crystal	space group	theory	result
magnesium zinc telluride Mg<sub>3</sub>ZnTe<sub>4</sub>	P-43m, #215	r²SCAN+rVV10	D<sub>calc</sub> 4.20 g cm⁻³; decomposition energy ΔE<sub>d</sub> (compound minus competing phases) 15 meV per atom; cohesive energy of the solid 3.02 eV/atom
Ba<sub>2</sub>Sc<sub>2</sub>Ge<sub>2</sub>O	I4/mmm, #139	r²SCAN+rVV10	D<sub>calc</sub> 5.10 g cm⁻³; decomposition energy ΔE<sub>d</sub> (compound minus competing phases) -37 meV per atom; cohesive energy of the solid 4.99 eV/atom; Fermi-level density of states 0.01 per eV per atom